Computed values

Calculations on Zn2SiS4 (I-42d) with sX-LDA yield a computed smallest direct gap of 3.057 eV.
Calculations on InSbO4 (Cmmm) with WC yield a computed smallest direct gap of 0.676 eV.
In the lab, unstrained NaCl (Fm-3m) shows a band gap of 9.0 eV. With HSE06 hybrid DFT, we obtain for NaCl (R3m) (+3% biaxial strain in the (11-20) plane, other dimensions held) a computed smallest direct gap of 6.106 eV.
With r2SCAN+D3(BJ), we obtain for C12H24N2S2 (#2) a computed smallest direct gap of 2.261 eV.
Calculations on C8H5ClN4 (#2) (under biaxial strain of -0.5% in the (001) plane) with HSE06+D3(BJ) yield a computed smallest direct gap of 3.952 eV.
With HSE06 hybrid DFT, we obtain for Cd4HgS4Te (Cm) a computed smallest direct gap of 1.022 eV.
Calculations on CO2 (Cmce) (at 1 GPa) with rVV10 yield a computed smallest direct gap of 6.955 eV.
With GGA-PBEsol, we obtain for Al2BiSbO8 (#71) a computed smallest direct gap of 0.372 eV.
Calculations on the rubidium zinc indium chloride RbZnInCl6 (#149) (at the lattice parameters of CsZnInCl6) with GW (G₀W₀@r2SCAN) yield a computed smallest direct gap of 6.490 eV.
With rVV10, we obtain for silicon tetrahydride (#217) (under biaxial strain of -2.4% in the (111) plane) a computed smallest direct gap of 6.542 eV.
Calculations on InAl5P2As4 (P3m1) (at 2 GPa) with HSE06 hybrid DFT yield a computed smallest direct gap of 2.021 eV and a hole mass (harmonic mean over directions) of 0.312 m_e.
With WC, we obtain for the magnesium silver tin sulfide MgAg2SnS4 (#121) a computed smallest direct gap of 0.427 eV.
Calculations on the calcium aluminum tantalum oxide Ca2AlTaO6 (#225) with DD-r2SCANH yield a computed smallest direct gap of 6.095 eV and a median energy of the optical transitions of 11.29 eV.
With SCAN+rVV10, we obtain for MgCdZnTe3 (P63mc) a computed smallest direct gap of 1.329 eV.
With GGA-PBEsol, we obtain for TiSeO5 (#15) (at the lattice parameters of MnSeO5) a computed smallest direct gap of 2.099 eV.
Calculations on W2TiS5Te (Cm) (+1% biaxial strain in the (001) plane) with rev-vdW-DF2 (remark: doubtful: the gap is so narrow that the bands may be crossed or inverted) yield a computed smallest direct gap of 0.317 eV.
With HSE06 hybrid DFT, we obtain for Mg14Si5O24 (#55) a computed smallest direct gap of 6.774 eV.
Calculations on YSH (#187) with PBEsol+SOC yield a computed smallest direct gap of 1.956 eV.
Calculations on C4Cl3CoO4Ge (#146) (external pressure of 2 GPa) with HSE06+D3(BJ) yield a computed smallest direct gap of 4.662 eV.
Calculations on Cd5OTe4 (#119) (external pressure of 1 GPa) with SCAN yield a computed smallest direct gap of 0.737 eV.
Calculations on the lead titanium tin oxide PbTi2SnO6 (#225) (external pressure of 8 GPa) with optB86b-vdW yield a computed smallest direct gap of 1.220 eV.
With GGA-PBEsol, we obtain for Ba3RhC3N3 (P63/m) (at 2 GPa) a computed smallest direct gap of 1.114 eV.
With HSE06+D3(BJ), we obtain for Sb2S7 (#2) (under biaxial strain of -2% in the (001) plane) a computed smallest direct gap of 1.911 eV.
Calculations on YCu2BiO2Se2 (Cmm2) with N12 yield a computed smallest direct gap of 1.148 eV.
Experimentally, unstrained Hf3N4 (cubic (c-Hf3N4), I-43d) has a band gap of 1.8 eV. With HSE06 hybrid DFT, we obtain for cubic trihafnium tetranitride (under biaxial strain of -3% in the (110) plane) a computed smallest direct gap of 1.912 eV, an energy relative to the unstrained cell of 29.75 meV/atom and a mean in-plane stress, positive in tension of -15.22 GPa.
Calculations on Y6ScGaN8 (P2/m) with GGA-PBEsol yield a computed smallest direct gap of 0.235 eV.
Calculations on montroydite (mercury oxide) (#62) (under biaxial strain of -0.8% in the (010) plane) with HSE06+D3 yield a computed smallest direct gap of 3.061 eV, a hole mass (harmonic mean over directions) of 1.258 m_e, an energy relative to the unstrained cell of 0.712 meV/atom and a mean in-plane stress, positive in tension of -0.672 GPa.
Calculations on Pb2CdSSe2 (#107) (under biaxial strain of -1.6% in the (001) plane) with HSE06 hybrid DFT (remark: doubtful) yield a computed smallest direct gap of 1.238 eV.
With r2SCAN meta-GGA, we obtain for Rb2K2MgBi2 intermetallic (#166) a computed smallest direct gap of 0.699 eV.
Calculations on the cesium rubidium iodide Cs3RbI4 (#229) with GGA-PBEsol yield a computed smallest direct gap of 3.500 eV.
With DFT-LDA, we obtain for the yttrium scandium gallium nitride YScGaN3 (#44) a computed smallest direct gap of 1.540 eV.
Calculations on K6Na6BiP3 (Cm) with EV93 yield a computed smallest direct gap of 0.426 eV.